Calculated properties

## a single Fe adatom on monolayer 1T-PtSe2
r2SCAN+rVV10 results
remark: may depend on the cell and k-mesh
d_min(adatom–Se) at the lowest-energy adsorption site: 2.42 Å
h_ad at the global-minimum site (zero at the clean surface's outermost atom): 1.27 Å
Bader charge at the most stable site: 0.65 e
magnitude of the adatom's Hirshfeld magnetic moment (spin only) at the lowest-energy site: 3.15 μB